{"formula": "TaW", "sg": "Cmmm, #65", "case": "(100) surface plane, 11.2 Å film", "xc": "PBE", "density of states within about 0.2 eV of the Fermi level [states/eV per atom]": 1.086}
{"formula": "rock-salt InN", "sg": "Fm-3m", "case": "(001) surface, 9.3 Å film", "xc": "PBE", "density of states within about 0.2 eV of the Fermi level [states/eV per atom]": 0.060}
{"formula": "calcium", "case": "(110) film, about 14 Å thick, with Ba for the outermost Ca", "xc": "PBEsol", "density of states within about 0.2 eV of the Fermi level [states/eV per atom]": 1.547}
{"formula": "molybdenum digermanide", "case": "(001) film, about 12 Å thick, with Al for the outermost Ge", "xc": "PBEsol", "density of states within about 0.2 eV of the Fermi level [states/eV per atom]": 0.773}
{"formula": "Pd4Se", "sg": "P-421c, #114", "case": "(001) surface plane, 5.6 Å film", "xc": "PBE", "density of states within about 0.2 eV of the Fermi level [states/eV per atom]": 0.821}
{"formula": "fcc copper", "case": "(110) surface plane, 8.9 Å film", "xc": "PBEsol", "density of states within about 0.2 eV of the Fermi level [states/eV per atom]": 0.285}
{"formula": "iron", "sg": "Fm-3m, #225", "case": "(111) surface plane, 3.9 Å film", "xc": "PBEsol", "density of states within about 0.2 eV of the Fermi level [states/eV per atom]": 1.699, "spin polarisation near the Fermi level [%]": 39.68, "largest spin moment on one atom [μB]": 0.463}
{"formula": "CoAgAl2", "case": "(110) film, about 8 Å thick (on the ordered crystal's own axes), with Sn for the outermost Al", "xc": "WC", "remark": "doubtful", "density of states within about 0.2 eV of the Fermi level [states/eV per atom]": 0.474}
{"formula": "Ni3In2Bi2", "sg": "C2/m, #12", "case": "(001) surface plane, 10.5 Å film", "xc": "r2SCAN+SOC", "density of states within about 0.2 eV of the Fermi level [states/eV per atom]": 0.485}
{"formula": "titanium monosilicide", "sg": "Cmmm, #65", "case": "(010) surface plane, 4.2 Å film", "xc": "r²SCAN", "density of states within about 0.2 eV of the Fermi level [states/eV per atom]": 0.370}
{"formula": "LiCu2Sn", "sg": "P63/mmc, #194", "case": "(10-10) surface plane, 10.9 Å film", "xc": "LDA", "density of states within about 0.2 eV of the Fermi level [states/eV per atom]": 0.351}
{"formula": "Hf2TeSe3", "sg": "P-3m1", "case": "sheet, 2 layers", "xc": "PBE+D3(BJ)", "remark": "doubtful", "density of states within about 0.2 eV of the Fermi level [states/eV per atom]": 0.097}
{"formula": "C54 TiSi2", "sg": "Fddd", "case": "(010) surface, 6.1 Å film", "xc": "LDA", "density of states within about 0.2 eV of the Fermi level [states/eV per atom]": 0.621}
{"formula": "RuNi", "sg": "P4/mmm", "case": "(101) surface, 10.6 Å film", "xc": "PBE", "density of states within about 0.2 eV of the Fermi level [states/eV per atom]": 1.525}
{"formula": "AlZr", "sg": "P-6m2, #187", "case": "(11-20) surface plane, 7.7 Å film", "xc": "vdW-DF", "density of states within about 0.2 eV of the Fermi level [states/eV per atom]": 0.788}
{"formula": "B31 nickel monosilicide", "case": "(001) surface plane, 11.3 Å film", "xc": "r2SCAN+rVV10", "density of states within about 0.2 eV of the Fermi level [states/eV per atom]": 0.380}